DFT results

Compound  Space group  Case  experiment  Functional  Remark  Result
InZnGa₆  P4/mmm, #123  -  -  hybrid DFT (HSE06)  -  volume 19.2 Å³/atom
ZnCdC₂N₄  R-3m, #166  1 + 1 superlattice  -  PET-OMat-S (machine-learned potential)  -  formation energy -0.02 eV/atom
MoZr₃Nb₂N₆  P-6m2, #187  -  -  r2SCAN+SOC  -  volume 11.2 Å³/atom
Pb₄CdS₃Se₂  I4mm, #107  +2.25% biaxial strain in the (110) plane, other dimensions held  -  DFT-PBEsol  -  energy relative to the unstrained cell 10.99 meV/atom; mean in-plane stress, positive in tension 2.780 GPa
Rb₂SnAs₂  Ibam, #72  -  -  AM05  doubtful: it includes the strain energy of another functional's geometry  formation energy -0.39 eV/atom
Y₂PtCu  P4/mmm, #123  -  -  r2SCAN+D3(BJ)-ATM  -  density of states within about 0.2 eV of the Fermi level 0.609 states/eV per atom; mean Fermi velocity 6.185 10⁵ m/s; Drude plasma energy (mean over directions) 5.826 eV; Drude plasma energy (in the basal plane) 5.633 eV; Drude plasma energy (along c) 6.193 eV; resistivity times mean free path, ρλ (mean over directions) 9.685 10⁻¹⁶ Ω m²
Si₄GeC₃  P-43m, #215  +1.6% biaxial strain in the (001) plane  -  HSE03  -  density of states within about 0.2 eV of the Fermi level 0.080 states/eV per atom; energy relative to the unstrained cell 6.513 meV/atom; mean in-plane stress, positive in tension 5.045 GPa
SrIn2P2  R-3m  -  -  DFT-PBEsol  -  bulk modulus 56 GPa
TiAl₃  Pmmm, #47  -  TiAl3 (phase not stated): band gap 0 eV (metallic, no gap)  HSEsol  -  calculated band gap 0.00 eV
Hf₂ZnNi₃Al₂  P-4m2, #115  -  -  DFT (r2SCAN)  -  volume 14.2 Å³/atom
ordered PbSe₀.₅Te₀.₅  R-3m, #166  +3% biaxial strain in the (0001) plane, other dimensions held  -  CHGNet 0.3.0 (machine-learned potential)  -  energy relative to the unstrained cell 12.72 meV/atom; mean in-plane stress, positive in tension 1.949 GPa
Ba₃B₂Ti₃O₁₂  P-62m, #189  +1.6% biaxial strain in the (0001) plane  -  PET-OMat-S+D3(BJ) (machine-learned potential)  -  energy relative to the unstrained cell 4.861 meV/atom; mean in-plane stress, positive in tension 3.598 GPa